Calculated properties

Calculations on Cs2AuInH6 [Cm] with DFT (PBEsol) yield a low-frequency dielectric constant of 7.9.